First-principles data

Q: What does ωB97M-V/SMD//B3LYP-D4 give for the Sc-O bond scission of Sc(OH)<sub>2</sub>(H<sub>2</sub>O)-OSi(OH)<sub>3</sub> by water in aqueous solution, as a cluster model of Sc silicate (3 further explicit waters, in pure water, hydrolysis) (remark: this method missed its lab check; includes the metal's uptake of water; the metal may hold too few waters; forms with a further bridge, which can be much lower, were left out)?
A: The Gibbs free energy of the reactant complex relative to the separated reactants at 25 °C is -51.5 kJ mol⁻¹, the Gibbs energy of the activated complex for scandium–oxygen bond rupture minus that of the isolated reactants at 25 °C is 3.5 kJ mol⁻¹ and the Gibbs energy ΔG of the post-reactive complex relative to the reactants at infinite separation (25 °C) is -31.8 kJ mol⁻¹.

Q: What does LC-ωPBE-D3(BJ)/SMD//B3LYP-D4 give for the aqueous Si-Si bond oxidation reaction SiH(SiH<sub>3</sub>)<sub>2</sub>-SiH<sub>3</sub> + H<sub>2</sub>O<sub>2</sub> (cluster model of silicon) (4 further explicit waters, etchant at 1 mol/L, multistep oxidation) (remark: this method missed its lab check)?
A: The Gibbs free energy of the reactant complex relative to the separated reactants at 25 °C is 30.4 kJ mol⁻¹, the Gibbs energy of the uncleaved intermediate referenced to infinitely separated reactants at 25 °C is 103.7 kJ mol⁻¹, the ΔG(isolated reactants → TS2) at 25 °C (Si-O formation, Si-Si and O-O cleavage and 2 H transfers in TS2) is 157.3 kJ mol⁻¹ and the Gibbs energy ΔG of the post-reactive complex relative to the reactants at infinite separation (25 °C) is -444.8 kJ mol⁻¹.

Q: What does r²SCAN-D4/SMD//B3LYP-D4 give for the aqueous wet-etch step in which water breaks the Si-Cl bond of the post-halogen-etch silicon model cluster Si(SiH<sub>3</sub>)<sub>3</sub>-Cl (2 further explicit waters, in pure water, associative path) (remark: this method missed its lab check)?
A: The Gibbs free energy of the reactant complex relative to the separated reactants at 25 °C is 25.1 kJ mol⁻¹, the ΔG<sub>IM</sub> relative to the sum of the isolated reactants (adduct intermediate, T = 25 °C) is 19.2 kJ mol⁻¹, the relative Gibbs energy of TS2 (Si-Cl cleavage and H transfer, 25 °C, separated reactants = 0) is 27.2 kJ mol⁻¹ and the Gibbs energy ΔG of the post-reactive complex relative to the reactants at infinite separation (25 °C) is 10.1 kJ mol⁻¹.

Q: What does r²SCAN-D4/SMD//B3LYP-D4 give for the aqueous cleavage of the Si-H bond of SiH(NH2)2-H (a cluster model of hydrogen-rich nitride or polysilazane) by F⁻ (3 further explicit waters, etchant at 1 mol/L, associative path) (remark: this method missed its lab check)?
A: The Gibbs free energy of the reactant complex relative to the separated reactants at 25 °C is 25.8 kJ mol⁻¹, the ΔG(separated reactants → TS1) for Si-O formation with 2 H transfers at 25 °C is 70.2 kJ mol⁻¹, the ΔG(INT1, adduct) at 25 °C relative to separated reactants is 1.7 kJ mol⁻¹, the Gibbs energy at 25 °C of the second transition state, where the silicon–fluorine bond forms, referenced to infinitely separated reactants is 56.2 kJ mol⁻¹, the Gibbs free energy change from the separated reactants to the second intermediate, an adduct, at 25 °C is 24.2 kJ mol⁻¹ and the ΔG‡ for Si-H bond cleavage via TS3 measured from the separated reactants at 25 °C is 68.9 kJ mol⁻¹.

Task: estimate the ωB97M-V/SMD//B3LYP-D4 result for the wet-etch step in which HF and H<sub>3</sub>O⁺ in water jointly break the Ga-N bond of the GaN cluster model Ga(NH<sub>2</sub>)<sub>2</sub>(NH<sub>3</sub>)-NHGa(NH<sub>2</sub>)<sub>2</sub>(NH<sub>3</sub>) (3 further explicit waters, etchant at 1 mol/L, its parts already together, a path on which the metal first binds the new group) (remark: this method missed its lab check; includes the metal's uptake of water; the metal may hold too few waters; forms with a further bridge, which can be much lower, were left out).
Answer: Gibbs free energy of the reactant complex relative to the separated reactants at 25 °C -315.7 kJ mol⁻¹, Gibbs free energy of the first transition state (Ga-F bond formation) relative to the separated reactants at 25 °C -289.5 kJ mol⁻¹, free energy at 25 °C of the intermediate with the bond unbroken and a new non-aqua ligand on the metal centre, relative to the isolated reactants -337.4 kJ mol⁻¹, Gibbs energy of the Ga–N cleavage transition state (TS2) at 25 °C measured from the reactants at infinite separation -270.4 kJ mol⁻¹ and Gibbs energy ΔG of the post-reactive complex relative to the reactants at infinite separation (25 °C) -347.8 kJ mol⁻¹

Q: What does ωB97M-V/SMD//B3LYP-D4 give for the HF-induced splitting of the Si–N bond in a water-solvated silicon nitride cluster (Si(OH)<sub>3</sub>-NH<sub>2</sub>) (6 further explicit waters, etchant at 1 mol/L, associative path) (remark: this method missed its lab check)?
A: The Gibbs free energy of the reactant complex relative to the separated reactants at 25 °C is -11.7 kJ mol⁻¹, the Gibbs free energy of the first transition state (Si-F bond formation) relative to the separated reactants at 25 °C is 17.9 kJ mol⁻¹, the ΔG<sub>IM</sub> relative to the sum of the isolated reactants (adduct intermediate, T = 25 °C) is -46.4 kJ mol⁻¹, the relative Gibbs energy of TS2 (Si-N cleavage and H transfer, 25 °C, separated reactants = 0) is -26.7 kJ mol⁻¹ and the Gibbs energy ΔG of the post-reactive complex relative to the reactants at infinite separation (25 °C) is -49.0 kJ mol⁻¹.

Q: What does r²SCAN-D4/SMD//B3LYP-D4 give for the aqueous Si(OH)<sub>3</sub>-N(CH<sub>3</sub>)SiH<sub>3</sub> + HF<sub>2</sub>⁻ reaction (Si–N cleavage, SiCN cluster model) (3 further explicit waters, etchant at 1 mol/L, associative path) (remark: this method missed its lab check)?
A: The Gibbs free energy of the reactant complex relative to the separated reactants at 25 °C is -1.4 kJ mol⁻¹, the Gibbs free energy of the first transition state (Si-F bond formation) relative to the separated reactants at 25 °C is 43.0 kJ mol⁻¹, the ΔG<sub>IM</sub> relative to the sum of the isolated reactants (adduct intermediate, T = 25 °C) is -14.1 kJ mol⁻¹, the Gibbs energy of the Si–N cleavage transition state (TS2) at 25 °C measured from the reactants at infinite separation is -13.0 kJ mol⁻¹ and the Gibbs energy ΔG of the post-reactive complex relative to the reactants at infinite separation (25 °C) is -52.4 kJ mol⁻¹.

Q: What does LC-ωPBE-D3(BJ)/SMD//B3LYP-D4 give for the aqueous cleavage of the Si-N bond of Si(NH2)2(OH)-NH2 (a cluster model of silicon nitride) by HF with H3PO4 (3 further explicit waters, etchant at 1 mol/L, its parts already together, associative path) (remark: this method missed its lab check)?
A: The Gibbs free energy of the reactant complex relative to the separated reactants at 25 °C is -25.4 kJ mol⁻¹, the ΔG at 25 °C from the separated reactants to the first transition state (Si–F bond formation with hydrogen transfer) is -11.7 kJ mol⁻¹, the ΔG(INT1, adduct) at 25 °C relative to separated reactants is -56.2 kJ mol⁻¹, the Gibbs free energy change from the separated reactants to the second intermediate, an adduct, at 25 °C is -41.2 kJ mol⁻¹, the free energy of adduct intermediate IM3 with respect to the isolated reactants at 25 °C is -101.2 kJ mol⁻¹ and the G(INT4, adduct) − G(separated reactants) at 25 °C is -75.5 kJ mol⁻¹.

Task: estimate the ωB97M-V/C-PCM//B3LYP-D4 result for the aqueous cleavage of the Ge-Ge bond of GeH<sub>2</sub>(OH)-GeH<sub>3</sub> (a cluster model of germanium) by acid hydrolysis with H<sub>3</sub>O⁺ (3 further explicit waters, etchant at 1 mol/L, direct path with no adduct) (remark: this method missed its lab check; probably too high, as the hydronium must stay beside the bond).
Answer: Gibbs free energy of the reactant complex relative to the separated reactants at 25 °C 24.5 kJ mol⁻¹, G<sub>rel</sub>(TS) referenced to separated reactants, Ge-O bond making, Ge-Ge bond breaking plus H transfer, 25 °C 199.1 kJ mol⁻¹ and Gibbs energy ΔG of the post-reactive complex relative to the reactants at infinite separation (25 °C) 36.3 kJ mol⁻¹

Q: What does PBE0-D3(BJ)/SMD//B3LYP-D4 give for the aqueous oxidation of the Si-Si bond of Si(OH)3-SiH2BH3⁻ (a cluster model of boron-doped silicon) by peracetic acid (3 further explicit waters, etchant at 1 mol/L, multistep oxidation) (remark: this method missed its lab check)?
A: The Gibbs free energy of the reactant complex relative to the separated reactants at 25 °C is 11.3 kJ mol⁻¹, the Gibbs free energy of the first transition state (Si-O bond formation) relative to the separated reactants at 25 °C is 86.4 kJ mol⁻¹, the ΔG(INT1, adduct) at 25 °C relative to separated reactants is 77.0 kJ mol⁻¹, the Gibbs free energy change from the separated reactants to the second intermediate, an adduct, at 25 °C is 57.8 kJ mol⁻¹, the Gibbs energy of the third transition state relative to the separated reactants (Si-O forms, Si-Si breaks, O-O breaks and 2 H transfers, 25 °C) is 68.4 kJ/mol and the Gibbs energy ΔG of the post-reactive complex relative to the reactants at infinite separation (25 °C) is -520.2 kJ mol⁻¹.

Q: What does PBE0-D3(BJ)/SMD//B3LYP-D4 give for the splitting of the silicon model compound SiF<sub>3</sub>-SiH<sub>2</sub>OH at the Si-Si bond by the OH⁻ anion in water (3 further explicit waters, etchant at 1 mol/L, associative path) (remark: this method missed its lab check)?
A: The Gibbs free energy of the reactant complex relative to the separated reactants at 25 °C is -26.2 kJ mol⁻¹, the ΔG at 25 °C from the separated reactants to the first transition state (Si–O bond formation with hydrogen transfer) is -11.6 kJ mol⁻¹, the ΔG(INT1, adduct) at 25 °C relative to separated reactants is -73.8 kJ mol⁻¹, the Gibbs energy of the second transition state relative to the separated reactants (Si-O forms, Si-Si breaks and H transfer, 25 °C) is 29.9 kJ/mol, the free energy of intermediate 2, with the bond cleaved and a new group on the centre, relative to the isolated reactants at 25 °C is -10.9 kJ mol⁻¹ and the free energy of the third transition state (3 hydrogen transfers) relative to the isolated reactants at 25 °C is -0.4 kJ mol⁻¹.

Task: estimate the ωB97M-V/SMD//B3LYP-D4 result for the attack of aqueous HF on Si(SiH<sub>3</sub>)<sub>3</sub>–H (molecular model of Si) with Si–H bond rupture (4 further explicit waters, etchant at 1 mol/L, associative path) (remark: this method missed its lab check).
Answer: Gibbs free energy of the reactant complex relative to the separated reactants at 25 °C 29.5 kJ mol⁻¹, ΔG<sub>IM</sub> relative to the sum of the isolated reactants (adduct intermediate, T = 25 °C) 81.4 kJ mol⁻¹, free energy of the second transition state (Si–H bond breaking and hydrogen transfer) with respect to the isolated reactants at 25 °C 92.5 kJ mol⁻¹ and Gibbs energy ΔG of the post-reactive complex relative to the reactants at infinite separation (25 °C) -22.0 kJ mol⁻¹

Task: estimate the ωB97M-V/C-PCM//B3LYP-D4 result for H<sub>3</sub>PO<sub>4</sub> attack on an In(OH)F(H<sub>2</sub>O)-NHIn(OH)<sub>2</sub>(H<sub>2</sub>O) cluster representing InN with In–N bond rupture in aqueous medium (3 further explicit waters, etchant at 1 mol/L, a path on which the metal first binds the new group) (remark: this method missed its lab check; includes the metal's uptake of water; the metal may hold too few waters; forms with a further bridge, which can be much lower, were left out).
Answer: Gibbs free energy of the reactant complex relative to the separated reactants at 25 °C -90.5 kJ mol⁻¹, Gibbs free energy of the first transition state (In-O bond formation) relative to the separated reactants at 25 °C -78.5 kJ mol⁻¹, free energy at 25 °C of the intermediate with the bond unbroken and a new non-aqua ligand on the metal centre, relative to the isolated reactants -115.9 kJ mol⁻¹, relative Gibbs energy of TS2 (In-N cleavage and H transfer, 25 °C, separated reactants = 0) -50.1 kJ mol⁻¹ and Gibbs energy ΔG of the post-reactive complex relative to the reactants at infinite separation (25 °C) -136.0 kJ mol⁻¹

Q: What does LC-ωPBE-D3(BJ)/SMD//B3LYP-D4 give for aqueous H<sub>2</sub>SO<sub>5</sub> oxidation of Si–H in Si(OSiH<sub>3</sub>)(SiH<sub>3</sub>)<sub>2</sub>-H, a native-oxide-on-silicon cluster model (3 further explicit waters, etchant at 1 mol/L, its parts already together, one-step oxidation) (remark: this method missed its lab check)?
A: The Gibbs free energy of the reactant complex relative to the separated reactants at 25 °C is 25.6 kJ mol⁻¹, the ΔG‡ (separated-reactant reference), Si-O and H-O formation with Si-H and O-O rupture and H transfer, 25 °C is 145.7 kJ mol⁻¹ and the Gibbs energy ΔG of the post-reactive complex relative to the reactants at infinite separation (25 °C) is -429.3 kJ mol⁻¹.

Q: What does ωB97M-V/C-PCM//B3LYP-D4 give for the wet-etch step in which HF and H<sub>3</sub>O⁺ in water jointly break the Y-O bond of the Y<sub>2</sub>O<sub>3</sub> cluster model Y(OH)F(H<sub>2</sub>O)-OY(OH)<sub>2</sub>(H<sub>2</sub>O) (3 further explicit waters, etchant at 1 mol/L, its parts already together, a path on which the metal first binds the new group) (remark: this method missed its lab check; includes the metal's uptake of water; the metal may hold too few waters; forms with a further bridge, which can be much lower, were left out)?
A: The Gibbs free energy of the reactant complex relative to the separated reactants at 25 °C is -252.0 kJ mol⁻¹ and the Gibbs energy ΔG of the post-reactive complex relative to the reactants at infinite separation (25 °C) is -270.2 kJ mol⁻¹.

Task: estimate the r²SCAN-D4/SMD//B3LYP-D4 result for oxidation of the Si-Si bond of SiHF<sub>2</sub>-SiH<sub>3</sub> (Si cluster model) by H<sub>2</sub>O<sub>2</sub>(aq) with F⁻(aq) (3 further explicit waters, etchant at 1 mol/L, its parts already together, multistep oxidation) (remark: this method missed its lab check).
Answer: Gibbs free energy of the reactant complex relative to the separated reactants at 25 °C 15.5 kJ mol⁻¹, ΔG(INT1, adduct) at 25 °C relative to separated reactants 1.2 kJ mol⁻¹, Gibbs energy ΔG at 25 °C of transition state 2 (3 hydrogen transfers) referenced to infinitely separated reactants 17.9 kJ mol⁻¹, Gibbs free energy change from the separated reactants to the second intermediate, an adduct, at 25 °C -5.0 kJ mol⁻¹, Gibbs energy of the third transition state relative to the separated reactants (Si-O forms, Si-Si breaks, O-O breaks and 3 H transfers, 25 °C) 2.3 kJ/mol and Gibbs energy ΔG of the post-reactive complex relative to the reactants at infinite separation (25 °C) -558.3 kJ mol⁻¹

Q: What does r²SCAN-D4/SMD//B3LYP-D4 give for the aqueous cleavage of the Zr-O bond of Zr(OH)2F-OZr(OH)3 (a cluster model of ZrO2) by F⁻ (3 further explicit waters, etchant at 1 mol/L, a path on which the metal first binds the new group) (remark: this method missed its lab check; includes the metal's uptake of water; the metal may hold too few waters; forms with a further bridge, which can be much lower, were left out)?
A: The Gibbs free energy of the reactant complex relative to the separated reactants at 25 °C is -51.9 kJ mol⁻¹ and the Gibbs free energy of the first transition state (Zr-F bond formation) relative to the separated reactants at 25 °C is -44.8 kJ mol⁻¹.

Q: What does ωB97M-V/C-PCM//B3LYP-D4 give for the Si–Ge bond oxidation reaction between SiH<sub>3</sub>-GeH<sub>3</sub> (cluster representation of SiGe) and the aqueous H<sub>2</sub>O<sub>2</sub>/HCl system (3 further explicit waters, etchant at 1 mol/L, its parts already together, one-step oxidation) (remark: this method missed its lab check)?
A: The Gibbs free energy of the reactant complex relative to the separated reactants at 25 °C is 41.1 kJ mol⁻¹, the ΔG‡ (separated-reactant reference), Si-O and Ge-O formation with Si-Ge and O-O rupture and 2 H transfers, 25 °C is 132.9 kJ mol⁻¹ and the Gibbs energy ΔG of the post-reactive complex relative to the reactants at infinite separation (25 °C) is -408.3 kJ mol⁻¹.

Task: estimate the LC-ωPBE-D3(BJ)/SMD//B3LYP-D4 result for the wet-etch step hydrolysing the Ge-H bond of Ge(SiH<sub>3</sub>)<sub>3</sub>-H (SiGe cluster model) with acid H<sub>3</sub>O⁺ in water (3 further explicit waters, etchant at 1 mol/L, direct path with no adduct) (remark: this method missed its lab check).
Answer: Gibbs free energy of the reactant complex relative to the separated reactants at 25 °C 33.0 kJ mol⁻¹, ΔG‡ vs. separated reactants (Ge–O formation, Ge–H cleavage, H transfer, 25 °C) 156.5 kJ mol⁻¹ and Gibbs energy ΔG of the post-reactive complex relative to the reactants at infinite separation (25 °C) 48.6 kJ mol⁻¹

Q: What does ωB97M-V/C-PCM//B3LYP-D4 give for the aqueous cleavage of the Si-O bond of Si(NH2)3-OSiH3 (a cluster model of silicon oxynitride) by H2PO4⁻ (3 further explicit waters, etchant at 1 mol/L, associative path) (remark: this method missed its lab check)?
A: The Gibbs free energy of the reactant complex relative to the separated reactants at 25 °C is 18.6 kJ mol⁻¹, the ΔG at 25 °C from the separated reactants to the first transition state (Si–O bond formation with hydrogen transfer) is 53.7 kJ mol⁻¹, the ΔG(INT1, adduct) at 25 °C relative to separated reactants is -3.3 kJ mol⁻¹, the G<sub>rel</sub> of the 2nd TS (H transfer, 25 °C, reference: reactants at infinite separation) is 17.1 kJ mol⁻¹, the Gibbs free energy change from the separated reactants to the second intermediate, an adduct, at 25 °C is -4.7 kJ mol⁻¹ and the free energy of adduct intermediate IM3 with respect to the isolated reactants at 25 °C is 41.6 kJ mol⁻¹.

Q: What does LC-ωPBE-D3(BJ)/SMD//B3LYP-D4 give for the Ge-Ge bond oxidation of Ge(GeH<sub>3</sub>)<sub>3</sub>-GeH<sub>3</sub> (germanium cluster model) by peracetic acid with HF in aqueous solution (3 further explicit waters, etchant at 1 mol/L, its parts already together, one-step oxidation) (remark: this method missed its lab check)?
A: The Gibbs free energy of the reactant complex relative to the separated reactants at 25 °C is 11.6 kJ mol⁻¹, the Gibbs energy of the transition state relative to the separated reactants (2 Ge-O bonds form, Ge-Ge breaks and O-O breaks, 25 °C) is 177.0 kJ mol⁻¹ and the Gibbs energy ΔG of the post-reactive complex relative to the reactants at infinite separation (25 °C) is -327.3 kJ mol⁻¹.

Q: What does LC-ωPBE-D3(BJ)/SMD//B3LYP-D4 give for Ti-N scission by HCl at an oxidized Ti nitride surface (aqueous, cluster model TiF<sub>3</sub>-NHTi(OH)<sub>3</sub>) (3 further explicit waters, etchant at 1 mol/L, its parts already together, a path on which the metal first binds the new group) (remark: this method missed its lab check; includes the metal's uptake of water; the metal may hold too few waters; forms with a further bridge, which can be much lower, were left out)?
A: The Gibbs free energy of the reactant complex relative to the separated reactants at 25 °C is -91.5 kJ mol⁻¹, the Gibbs free energy of the first transition state (Ti-Cl bond formation) relative to the separated reactants at 25 °C is -60.7 kJ mol⁻¹, the free energy at 25 °C of the intermediate with the bond unbroken and a new non-aqua ligand on the metal centre, relative to the isolated reactants is -88.6 kJ mol⁻¹, the Gibbs energy of the Ti–N cleavage transition state (TS2) at 25 °C measured from the reactants at infinite separation is -46.4 kJ mol⁻¹ and the Gibbs energy ΔG of the post-reactive complex relative to the reactants at infinite separation (25 °C) is -148.4 kJ mol⁻¹.

Task: estimate the r²SCAN-D4/SMD//B3LYP-D4 result for water attack on B(OH)<sub>2</sub>–OSi(OH)<sub>3</sub> with B–O bond rupture in the aqueous phase (molecular model of borosilicate glass) (no further explicit waters, etchant at 1 mol/L, direct path with no adduct) (remark: this method missed its lab check).
Answer: Gibbs free energy of the reactant complex relative to the separated reactants at 25 °C 5.5 kJ mol⁻¹, TS Gibbs energy relative to the separated reactants at 25 °C (B-O formation, B-O rupture, H transfer) 133.4 kJ mol⁻¹ and Gibbs energy ΔG of the post-reactive complex relative to the reactants at infinite separation (25 °C) 3.8 kJ mol⁻¹

Q: What does r²SCAN-D4/SMD//B3LYP-D4 give for the reaction of Si(OH)<sub>3</sub>-OH with water, assisted by H<sub>2</sub>SO<sub>4</sub>, that cleaves its Si-O bond in aqueous solution (3 further explicit waters, etchant at 1 mol/L, its parts already together, associative path) (remark: this method missed its lab check)?
A: The Gibbs free energy of the reactant complex relative to the separated reactants at 25 °C is 9.7 kJ mol⁻¹, the ΔG(INT1, adduct) at 25 °C relative to separated reactants is 49.2 kJ mol⁻¹, the Gibbs free energy change from the separated reactants to the second intermediate, an adduct, at 25 °C is 52.2 kJ mol⁻¹, the ΔG‡ for Si-O bond cleavage via TS3 measured from the separated reactants at 25 °C is 59.1 kJ mol⁻¹ and the Gibbs energy ΔG of the post-reactive complex relative to the reactants at infinite separation (25 °C) is 8.6 kJ mol⁻¹.